Calculated properties

When the gas-phase insertion MoH2Cp2 + SiCl2 → MoH(SiHCl2)Cp2 is calculated with ωB97X-D3(BJ), the reacting Mo-H bond length in reactant 1 is 1.67 angstrom, the MBO(Mo–H) for the reacting bond in the first reactant is 0.84 and the q_Hirshfeld(Mo) in the first reactant is 0.35 e. When Siᵢ in rutile germanium dioxide is calculated with r2SCAN with HSE06 band edges + a hydrogenic model with r2SCAN's band mass (remark: a lower state may be missing; the host's gap may be too narrow), the ε(+/0) − Ev is 3.73 eV and the Ec − ε(+/0) is 0.02 eV. We ran ωB97M-V//ωB97X-D3(BJ) on the gas-phase ion-pair dissociation e⁻ + ScCl₃(CO) → ScCl₂(CO)⁺ + Cl⁻ + e⁻ (remark: not checked against measurements) and found that its thermodynamic threshold (T = 0 K) is 8.33 eV. When the reaction Y-O + HF → Y-F + H-O of one molecule with one Y-O bond in Y₂O₃ in non-crystalline form (at one 2.18 Å bond selected for low product energy, attacked Y coordinated by 6 O, leaving O by 3 Y, Y–O–Y angles of 98° and 110° to the breaking bond) is calculated with PBE0-D3(BJ) on r2SCAN+rVV10 geometries (remark: the same calculation in r2SCAN+rVV10 missed its lab check on reaction energies; a learned potential made the glass; other bonds change too; the search is unsure in glasses with a metal; the molecule falls apart with no barrier; the attacked bond doesn't fully break), the reaction energy ΔE referenced to the isolated molecule and the bare glass, negative if favorable is -2.42 eV.